First-principles data

Formula	Case	Theory	Remark	Segregation energy from a substitutional site in bulk Ag (negative if bound) [eV]
S at the Σ9 (221)[1-10] symmetric tilt grain boundary in fcc Ag	most stable interstitial site, one solute atom per 0.76 nm²	r2SCAN	this method missed its lab check	-0.20